| Crystal | Symmetry | System | Theory | Remark | Result |
|---|---|---|---|---|---|
| TlCuS | P4/nmm | two-dimensional (2D) nanosheet, 2 layers | r²SCAN+SOC | - | EA 2.81 eV |
| Ta2W4Mo | R-3m | Re substituting for W (next to 3 Mo, 4 Ta and 7 W), 1 in 16 | r²SCAN+rVV10 | - | D(E) averaged from about 0.4 eV below to about 0.4 eV above E$_F$ 0.374 states/eV per atom |
| PtTa$_2$S$_6$ | C2/m | two-dimensional (2D) nanosheet, 1 layer | rev-vdW-DF2 | - | ΔH$_f$ -0.99 eV atom⁻¹ |
| Y$_6$RuIn$_2$ | P$\bar{6}$2m | neutral antisite In on the Y sublattice (InY) (13-fold site), 54-atom cell, from the pure elements | r²SCAN | - | defect formation energy -0.25 eV |
| V$_3$GaO$_8$ | P1 | P-on-O substitution (P$_{O}$) (site 6 of 8), 1 in 24 | GGA-PBEsol | - | energy of substitution 5.75 eV |
| MgAu$_2$Ga(10$\bar{1}$0) | P6$_3$/mmc | 11.4 Å film | GGA-PBEsol | - | surface energy γ 1.37 J/m2 |
| Zn$_4$In$_4$GaGe$_3$ | P1 | - | HSE | doubtful: the reference from which the result counts may be unsound | alloy formation enthalpy from the C2/m parent compounds ZnInGa and ZnInGe -1.663 meV/atom |
| HfTiPd$_4$Al$_2$(11$\bar{2}$0) | P$\bar{6}$m2 | 10.6 Å film | r²SCAN | - | D(E) averaged from about 0.2 eV below to about 0.2 eV above E$_F$ 0.682 states/eV per atom |
| Hf$_4$NbC$_5$(100) | I4/m | 14.5 Å film | mBEEF | - | workfunction 3.68 eV |
| Au$_4$Pd$_3$ | Immm | - | r²SCAN+SOC | doubtful: it includes the strain energy of another functional's geometry | ΔH$_f$ -0.12 eV atom⁻¹ |
| EuCoGe$_3$(100) | I4mm | 4.2 Å film | HSE | - | D(E) averaged from about 0.2 eV below to about 0.2 eV above E$_F$ 0.391 states/eV per atom; largest on-site spin moment 6.943 μB |
| TiNbGaAl | Pmmm | Zr-on-Ti substitution (ZrTi), 1 in 8 | r²SCAN | - | energy of substitution 0.25 eV |
| Fe$_3$CoNi(11$\bar{2}$0) | R3m | 7.4 Å film | r²SCAN | not the ground state | calculated band gap 0.00 eV |
| RhPt$_3$Pd$_3$(0001) | R$\bar{3}$ | 9.0 Å film | GGA-PBEsol | - | surface energy γ 1.85 J/m2 |
| Sc$_3$IrGa$_3$ | C2/m | Al-on-Ga substitution (AlGa) (next to 1 Ga and 3 Ir), 1 in 18 | HSE | doubtful: the cells may differ in a second way, such as a distortion that only some of them made, so their differences needn't come from the stated change | energy of substitution -0.28 eV |
| Fe$_3$Ir | R$\bar{3}$m | Au-on-Ir substitution (AuIr), 1 in 8 | PBEsol+DMFT | - | largest local d moment surviving at long times in the paramagnet 2.280 μB; maximum instantaneous local moment of a d shell 2.613 μB |
| Sc$_4$RhPd$_3$(110) | P4/mmm | 4.5 Å film | HSE | - | calculated band gap 0.00 eV |
| K2PdF6 | P-3m1 | neutral F vacancy, 27-atom cell | r²SCAN | - | mean radial shift ⟨Δr⟩ of the defect's first neighbours (negative if inward) -0.058 Å; maximum host-atom displacement 0.298 Å |
| Rb$_4$TiVF$_{10}$ | C2/m | - | GAM | - | largest on-site spin moment 2.188 μB |
| tetragonal silicon(IV) sulfide | - | Ge-on-Si substitution (GeSi), 1 in 16 | HSE | - | lattice parameter along the a axis 5.602 Å; c-axis lattice parameter 8.692 Å; average distance from the dopant site to its 4 nearest neighbors 2.225 Å; change in cell volume per atom 0.568 % |
| TaNbW$_2$Co$_{12}$ | P3m1 | neutral Co vacancy (VCo) (next to 8 Co, 2 Nb, 1 Ta and 1 W), 48-atom cell | r²SCAN | - | mean radial shift ⟨Δr⟩ of the defect's first neighbours (negative if inward) -0.020 Å; maximum host-atom displacement 0.086 Å |
| NaCl-type ytterbium(III) phosphide | - | neutral Yb vacancy (VYb), 32-atom cell | r²SCAN | - | mean radial shift ⟨Δr⟩ of the defect's first neighbours (negative if inward) 0.086 Å; maximum host-atom displacement 0.086 Å |
| MnAgBr₃ | C2/m | (010) surface, t_film = 12.2 Å | HISS | - | VBM depth below vacuum 7.99 eV |
| In$_2$Ga$_4$Te$_3$SSe$_2$ | Cm | - | optB88-vdW | - | electron effective mass 0.26 m_0 |